Formula & System & Theory & Remark & Reaction energy (from the separated reactants to the adsorbed products) [eV] \\
\hline
amorphous HfO2 surface with 6.7 OH per nm², after Ru(cymene)(chd) adsorption via H transfer from O-H* to chd, giving O-Ru(cymene)(chd·H)* & reaction Ru(cymene)(chd·H)* + H2 → RuH(cymene)(chd·H)* + H* (with that H on an atom that held the fragment), 1.19 nm² supercell & ωB97M-V//r2SCAN+rVV10 & not checked against measurements; a product has no bond to the surface, and might desorb; one patch of a glass that a learned potential made; other bonds change too & -0.59 \\